## α-cristobalite SiO2(101) with 4.9 single silanols per nm², band of the bend of OH bonded to Si (mixed with the Si-O stretch of OH bonded to Si; motion of the slab's own bonds; the higher in wavenumber of 2 such; 2 modes per cell) at the reacting site after the step O-SiMe3* + AlCl3 → O-AlCl2* + SiMe3Cl (earlier: SiMe3(NMe2) binds at O-H and loses NMe2 as HNMe2), 1.6 nm² cell
r²SCAN+rVV10 results
remark: such values missed their lab check in r2SCAN+rVV10; the product may have lower forms
ω_harm (lowest mode of the band): 964 cm-1
max. harmonic freq. in the band: 986 cm-1

## polar orthorhombic (Pca21) Hf0.5Zr0.5O2 with Gd on 12.5% of the cation sites and F on 6.25% of the anion sites, cell relaxed to zero stress, single Hf14Zr14Gd4O60F4 SQS, all units switched together via the tetragonal structure
LDA results
remark: the same calculation in r2SCAN+rVV10 missed its lab check; the tetragonal structure is distorted; real films switch at far lower fields
intrinsic switching field from the maximum slope of the energy path, forward: 15.6 MV/cm
homogeneous-switching coercive field from the path's steepest slope, backward: 10.7 MV/cm

## cubic Y2O3 (space group Ia-3), Ge on Y's site next to a vacancy of O, charge -2, spin 1/2, on the Y site with 6 O at a mean 2.28 Å, about C1 symmetry, nucleus: O with 4 Y at 2.19 to 2.32 Å, 3.43 Å from the atom with the most spin
DD-PBE0 on HSE06 geometries results
isotropic ¹⁷O hyperfine constant A_iso: -10.2 MHz
uniaxial hyperfine constant b of the oxygen-17 nucleus (A∥ = a + 2b): -2.49 MHz
quadrupolar coupling constant χ of oxygen-17: -0.87 MHz
integrated spin magnetization in the atom's Voronoi volume: 0.033 electrons

## amorphous oxide with a metal composition of In:Ga:Zn = 5:1:6, O atom (bonded to 3 In at 2.06 to 2.11 Å), non-defective cell, melt-quench realization 6
r²SCAN results
remark: such values missed their lab check; a learned potential made the glass
¹⁷O quadrupolar coupling constant C_Q: 4.90 MHz
EFG asymmetry parameter η: 0.66